DFT results

HSE06 gives the vacancy–indium complex (VZn–InZn) in wurtzite zinc(II) oxide in P6₃mc (charge 0, spin 1/2, about C1 symmetry, nucleus: O with 4 Zn at 1.96 to 1.98 Å, 3.0 Å from the atom with the most spin) a net p spin on the atom (in its PAW sphere) of 0.029 electrons.
r2SCAN+rVV10//rev-vdW-DF2 predicts that AlH2(Me-amd) adsorbed on Rh(111) (Me-amd: N,N'-dimethylacetamidinate) (remark: the same calculation in rev-vdW-DF2 missed its lab check; a bond is so stretched that an adsorbate may be little more than its pieces; some starts fell apart, so it may be short-lived; the slab's lower magnetic state isn't used) has an adsorption energy (negative if bound) of -4.17 eV and a formation energy (against Al(s), CH4(g), NH3(g) and H2(g)) of 0.59 eV.
a collision-limit estimate on ωB97M(2)//PBE0-D3(BJ) predicts that the gas-phase reaction GeMe3(NCO) → GeMe3 + NCO (remark: not checked against measurements) has a log10 of an upper bound on the high-pressure rate constant in s⁻¹ (200 °C) of -31.6, a log10 of an upper bound on the high-pressure rate constant in s⁻¹ (300 °C) of -22.9 and a log10 of an upper bound on the high-pressure rate constant in s⁻¹ (400 °C) of -16.8.
PBE0-D3(BJ)//ωB97X-D3(BJ) predicts that gaseous CoOI2 (name: diiodooxocobalt) (remark: not checked against measurements; a ground state's spin is unsure; an electronic state is unsure; not a one-electron transition, so may not be a spectrum's first strong band; probably a little low, as the bonds to iodine come out too short) has a vertical electron affinity of 3.42 eV.
HSE06 predicts that substitutional carbon on the nitrogen site (CN) in β-silicon nitride (most favourable atomic arrangement for each defect charge) (remark: not checked against measurements) has a relaxation volume (charge 0) of 4.1 Å³.
rev-vdW-DF2 gives the reaction CHCCHCCH* + O* → CHCCHCC* + OH* on the Ru(0001) surface (remark: this method missed its lab check) an activation barrier from the separately adsorbed reactants of 1.80 eV.
r2SCAN+rVV10 gives a single Ru atom adsorbed on a pseudomorphic Mo bilayer on Ta(110) (remark: this method missed its lab check on metal adatoms; the added element's arrangement is assumed) an adsorption energy from the free atom (negative if bound) of -5.934 eV.
r2SCAN+rVV10 with PBEsol's Born charges and ε∞ predicts that perovskite SrTiO3 with 4 Ba for Sr in 8 formula units (one quasi-random cell, (001) film at +1% biaxial strain, space group Ama2, pseudocubic axes a ≤ b, single domain at 0 K and fixed strain) (remark: this method missed its lab check; for one orientation of the dopants; the cell is polar, so this may be a frozen ferroelectric's response; omits the quantum motion that keeps real SrTiO3 non-polar) has a mean static permittivity of 136, a static permittivity normal to the film of 300, a static permittivity along a of 54.3, a static permittivity along b of 54.3 and a static permittivity along c of 300.
r2SCAN ΔSCF on r2SCAN+rVV10 geometries gives a surface Si atom (bonded to 2 O and C, and to C of the adsorbate; 1.8 Å below the adsorbate-free surface's top heavy atom) beside reacted AlMe3 (split into C2H6Al (on O) and CH3 (on Si)) on CH₃-terminated amorphous SiO₂ (4.1 Si-CH₃ nm⁻²) (at a coverage of 0.69/nm²) (remark: its lab check passed, but had no case like this; one small patch, and a learned potential made the glass; other products may be lower) a core-level Si 2p3/2 binding energy (from the vacuum level of the adsorbate-free surface, calibrated to one measured line) of 106.81 eV, a core-level Si 2p3/2 binding-energy shift (relative to the substrate's own line) of -1.28 eV, an initial-state part of the Si 2p3/2 shift (relative to the substrate's own line) of -1.01 eV and a final-state (screening) part of the Si 2p3/2 shift (relative to the substrate's own line) of -0.27 eV.
r2SCAN+rVV10 predicts that an isolated slab with 7 metal-atom layers built from bulk Fm-3m ZrO₂ in the (110) orientation (clean surface, symmetry-constrained) (remark: not checked against measurements; keeps its phase only while its symmetry is held) has a surface energy (mean of both faces) of 1.78 J/m², an energy relative to the bulk monoclinic (P21/c) phase of 718.9 meV per cation, an energy above the lowest structure found for this film of 61 meV per cation and a magnitude of the difference between its faces' vacuum levels of 0.00 eV.
RPBE ΔSCF on r2SCAN+rVV10 geometries gives an N atom (in C12H29N3Ta; bonded to 2 C and Ta, and to Ti of the surface) of reacted Ta(NtBu)(NEt2)3 (split into C12H29N3Ta (on Si and Ti) and C4H10N (on Si and Ti)) on clean C54 TiSi₂(001) surface (at a coverage of 0.64/nm²) (remark: its lab check passed, but had no case like this; the thin slab distorts; the surface is metastable, as it has a lower form; other products may be lower) a core-level N 1s binding energy (from the Fermi level, calibrated to one measured line) of 398.46 eV.
HSE06-D3(BJ)//r2SCAN+rVV10 with a CCSD(T) cluster correction predicts that the etch step H2O2(g) → H2O (near the surface, with no covalent bond to it) + O (on its neighbour Si and the site's own Si), with the surface's Si-Si (the named bond) parted (the first reaction of H2O2 near the Si-Si back bond of (*Si)2Si(OH)2; once the site has reacted with 1 H2O) on Si(111), with one H on each top Si atom (1.15 nm² cell) (remark: r2SCAN+rVV10 missed its lab check on barriers; another bond may react more easily) has an activation barrier (from the adsorbed state) of 0.98 eV, a transition-state energy (relative to the separated reactants) of 0.49 eV and a reverse barrier of 6.16 eV.
LAK on r2SCAN geometries gives an O atom (bonded to 3 In and 1 Zn; 3.43 Å from the defect) at interstitial H (charge +1; as a hydroxyl; nearest metals Zn at 2.5 Å, Zn at 2.6 Å, Zn at 2.6 Å, Zn at 2.7 Å and Zn at 2.7 Å) in non-crystalline In-Zn oxide of metal composition In:Zn = 1:1 (remark: such values missed their lab check; a learned potential made the glass; the structure isn't a minimum in HSE06; includes a lasting rearrangement of the glass) a quadrupole coupling C_Q of ¹⁷O of -1.73 MHz.
LAK predicts that an O vacancy in a stack of amorphous HfO2 and amorphous SiO2 between TiN(001) electrodes with 1.7 more O per nm² (9.1 Å from the electrode's outer plane at interface 1 (with the amorphous HfO2) and 3.2 Å from the boundary between the oxides, in the amorphous HfO2, at a site bonded to 4 Hf, 8.6×10¹³ per cm²) (remark: one site in one model) has a charge state at the electrode's Fermi level of 0.00 e and a number of Bader electrons that the electrode gains from the defect of 0.03.
transition-state theory on optB88-vdW//r2SCAN+rVV10 predicts that the reaction Hacac → acac* + H* (by O-H scission; Hacac = acetylacetone (enol)) on model native oxide of W: a-WO₃, 4.1 OH nm⁻² (lateral cell area 1.46 nm², under 10 Pa of gas) (remark: r2SCAN+rVV10 missed its lab check on sticking probabilities; from a constrained structure, not a true saddle; one patch of a glass that a learned potential made; with estimated vibrations) has a Arrhenius activation energy of the reaction from the adsorbed state (250 °C) of 0.65 eV, a log10 of the rate constant of the reaction from the adsorbed state in s⁻¹ (250 °C) of 6.7, a log10 of the reverse rate constant in s⁻¹ (250 °C) of 5.0 and a log10 of the forward rate per site in s⁻¹, ignoring the reverse reaction (250 °C) of 2.3.
harmonic transition-state theory on rev-vdW-DF2 gives the elementary step NH₂N* + * → NH₂* + N* on Mo(321) (remark: this method missed its lab check on barriers) a log10 of the forward rate constant in s⁻¹ (200 °C) of 8.8, a log10 of the forward rate constant in s⁻¹ (300 °C) of 9.6, a log10 of the forward rate constant in s⁻¹ (400 °C) of 10.2 and a log10 of the backward rate constant in s⁻¹ (300 °C, per site at unit coverages) of -11.8.
r2SCAN+rVV10 predicts that the etch step (*Si)2(*SiCl)GeCl + Cl2(g) → (*Si)2GeCl2 + *SiCl2 (Cl2 breaking the Ge-Si dimer bond) on Si₀.₅Ge₀.₅(100)-2×1 capped with one Cl per dimer atom (initial Ge site coordination: 1 Cl at 2.16 Å + 3 Si at 2.40/2.41/2.46 Å, A_cell = 1.22 nm²) (remark: this method missed its lab check on barriers; a lower path may exist; one random arrangement of the alloy) has an activation barrier (from the adsorbed state) of 1.18 eV, a transition-state energy (relative to the separated reactants) of 0.99 eV, a reverse barrier of 2.62 eV and an overall barrier (largest rise from any state to a later one) of 1.18 eV.
rev-vdW-DF2 predicts that an ordered monolayer of the phosphonic acid C11H25O3P (R-PO(OH)2 → RPO3H* + H*, R = undecyl, H* on a surface anion) on bare m-HfO₂(001) surface (3.79 molecules per square nanometre, with 1 in the computational cell) (remark: this kind of calculation missed its lab check; includes a rearrangement of the surface) has a monolayer thickness (from the uncoated surface's top atom to the molecules', not counting H) of 11.5 Å.
PBEsol predicts that the band of the bend of OH bonded to three Y (the higher in wavenumber of 2 such; 6 modes per cell) on hydroxylated bixbyite Y₂O₃(111) surface with 3.1 bridging OH/nm² (cell area 1.9 nm²) (remark: not checked against measurements) has an infrared intensity (per cell, field normal to the surface) of 6.8 km/mol.
HISS predicts that O-site Cl in amorphous In-Zn mixed oxide ([In]:[Zn] = 5:1) (O site originally coordinated by three In atoms at 2.04, 2.07 and 2.11 Å) (remark: a learned potential made the glass; not checked against measurements; one site in one model) has a reaction energy of filling the O vacancy (negative if favourable) (from ½Cl2, charge 0 when empty and +1 when filled, Fermi level at the conduction band minimum) of -2.00 eV and a reaction energy of filling the O vacancy (negative if favourable) (from ½Cl2, charge +2 when empty and +1 when filled, Fermi level at the conduction band minimum) of -2.45 eV.
r2SCAN+rVV10 gives Ga (single atom) / free-standing pristine 1L 1T-HfS₂ (at the first-order saddle point of the penetration path) a deformation energy of the sheet of 5.76 eV.
RPBE-D3(0) on r2SCAN+rVV10 geometries gives one Ne atom on free-standing monolayer h-BN with a divacancy (remark: r2SCAN+rVV10 missed its lab check on the few such cases measured) an adsorption energy (in its physisorption well, negative if bound) of -0.034 eV and an energy relative to the free gas (in its well within the opening) of -0.031 eV.
harmonic transition-state theory on optB88-vdW//rev-vdW-DF2 gives AlH₂(CH₃)(a) → AlH₂(a) + CH₃(a), IrAl(110), Al/Ir termination (remark: the same calculation in rev-vdW-DF2 missed its lab check on barriers; the barrier may be far too high, as the path may not begin at the reactant's lowest pose) a log10 of the reaction probability per collision from the gas (300 °C) of 0.0.
ωB97M-V/C-PCM//B3LYP-D4 gives the Si(GeH₃)₃-H + CH3CO3H reaction in water (Si-H bond oxidation, SiGe cluster model) (extra explicit H2O: 3, etchant: 1 mol/L, mechanism: one-step oxidation) (remark: this method missed its lab check; the change with temperature is unreliable; B3LYP-D4 and ωB97M-V disagree, so the saddle may be misplaced; probably too high, as this functional overestimates saddles with a long O-O bond) a log10 of the Eyring rate per bond in s⁻¹ (80 °C, 1 mol/L of etchant) of -11.8.